First-principles data

PBEsol predicts that the (110) surface of CoAgAl (I4mm) (8.2 Å film) has a work function Φ of 4.70 eV. LDA predicts that the (0001) CsMo3S3 surface (P63/m) (6.6 Å film) has a work function Φ of 3.80 eV. r2SCAN gives a (100) surface slab of HfPd2Au6 (about 12 Å thick (on the ordered crystal's own axes), with Cu for the outermost Au) a work function Φ of 4.51 eV. PBEsol predicts that the (110) surface of MgMnAu2 (P4/mmm) (4.5 Å film) has a work function Φ of 4.10 eV. HSE06 gives the (010) monoclinic Pt3Si surface (11.7 Å film) a work function Φ of 5.17 eV. r2SCAN predicts that the (111) Ti6Ga2C surface (Fm-3m) (9.4 Å film) (remark: doubtful) has a work function Φ of 4.16 eV. TASK gives a (010) surface slab of Ca3Pd (about 10 Å thick) a work function Φ of 2.43 eV. PBEsol predicts that the (001) orthorhombic yttrium orthoferrite surface (Pnma) (7.7 Å film) has a work function Φ of 4.27 eV. rVV10 predicts that an ultrathin sheet of titanium disulfide (C2/m) (2 layers) has a work function Φ of 5.96 eV. PBEsol gives the (111) L12 YPd3 surface (9.4 Å film) a work function Φ of 4.15 eV. HSEsol gives the (100) Pt2Sn surface (I4/mmm) (3.9 Å film) a work function Φ of 4.93 eV. PBEsol gives the (100) dihafnium silicide surface (I4/mcm) (6.5 Å film) a work function Φ of 2.99 eV. HISS predicts that the (110) Hf5VRu4 surface (P4/mmm) (6.8 Å film) has a work function Φ of 4.37 eV. HSE06 gives the (11-20) PtPd2Au surface (C2/m) (8.3 Å film) a work function Φ of 5.05 eV. rVV10 predicts that the (100) surface of Ti2ZnSn (I4/mmm) (8.0 Å film) has a work function Φ of 4.24 eV. MS-PBEl gives the (110) surface of WRh (P4/mmm) (11.6 Å film) a work function Φ of 4.47 eV. r2SCAN+SOC gives the (110) WMoGe2Si2 surface (P4/mmm) (6.9 Å film) a work function Φ of 4.34 eV. BLYP gives the (101) VMo4GeSi2 surface (I4/mcm) (6.5 Å film) a work function Φ of 3.68 eV. HSE03 gives the (110) surface of Ra2SrPtO6 (Fm-3m) (9.1 Å film) a work function Φ of 4.94 eV. HISS predicts that a (100) surface slab of TiMo2Al2 (about 10 Å thick (on the ordered crystal's own axes), with Ge for the outermost Al) has a work function Φ of 4.33 eV. HSE06 gives the (110) HfZrMoZn surface (P4mm) (11.9 Å film) a work function Φ of 4.30 eV. r2SCAN+SOC gives the (010) surface of Ca3Pd4Sn2 (C2/m) (9.0 Å film) a work function Φ of 3.92 eV. BLYP predicts that an ultrathin sheet of ZrTiS2Se2 (remark: doubtful) has a work function Φ of 5.08 eV. HSE06 gives substitutional phosphorus on the sulfur site (P_S) (site 2 of 4) in a sheet of Hf4ZrS8Te2 (1 in 24) (remark: doubtful) a work function Φ of 5.76 eV.